DFT results

Al(N(CH3)2)2(Me-amd)* → Al(N(CH3)2)(Me-amd)* + N(CH3)2* on the Al/Co-terminated CoAl(110) surface, Me-amd: N,N'-dimethylacetamidinate by optB88-vdW//rev-vdW-DF2 (remark: the same calculation in rev-vdW-DF2 missed its lab check; the program warned about an electronic state; a lower path, on which other bonds change too, may exist) -> intrinsic activation energy of the surface step, from the adsorbed reactant 0.77 eV, apparent activation energy relative to the gas-phase reactant -1.49 eV
the reaction Al(N(CH3)2)(CH3)2* → Al(CH3)2* + N(CH3)2* on Mo(321) by RPBE//rev-vdW-DF2 -> intrinsic activation energy of the surface step, from the adsorbed reactant 0.05 eV, apparent activation energy relative to the gas-phase reactant -1.46 eV
CH2C(CH)OH* → CH2C(CH)O* + H* on Ru(10-11) by r2SCAN+rVV10//rev-vdW-DF2 (remark: the same calculation in rev-vdW-DF2 missed its lab check) -> intrinsic activation energy of the surface step, from the adsorbed reactant 0.93 eV
SiH4(ads) → SiH3(ads) + H(ads) on MoSi2(112) (tetragonal, Si termination, F precoverage 14.5 nm⁻²), 1.24 nm² cell by RPBE//rev-vdW-DF2 (remark: the surface itself rearranges; the layer has a lower arrangement that the search missed; the barrier may be too high, as the path starts above the reactants' lowest state; the saddle has no imaginary mode on a rigid slab; the layer rearranges into a higher form than its reference, and a lower one may exist; may include a further rebuilding of the surface; the reactant is unbound in this method, so this means little) -> intrinsic activation energy of the surface step, from the adsorbed reactant 1.75 eV